First-principles data

## SrBaZr<sub>2</sub>O<sub>6</sub> (space group No. 123)
DFT (PBE) results
ΔE vs. Amm2 order: 1.812 meV per atom

## PbSi<sub>3</sub>C<sub>4</sub> (space group No. 38), Imm2-ordered
PBE+D3 results
remark: doubtful: it includes the strain energy of another functional's geometry
ΔE vs. Amm2 order: -0.005 meV per atom